Calculated properties

- hydroxylated (-111) surface of monoclinic ZrO2 with 4.5 bridging OH groups per nm², surface Zr atom (bonded to 6 O, and to O of the adsorbate; 1.2 Å below the adsorbate-free surface's top heavy atom) beside intact adsorbed AlMe2(OiPr), coverage 0.75 per nm²: HSE06 ΔSCF on r2SCAN+rVV10 geometries (remark: its lab check passed, but had no case like this; a bond of the surface opens; less sure for a transition metal in a compound) core-level Zr 3d5/2 binding-energy shift (relative to the substrate's own line) 0.23 eV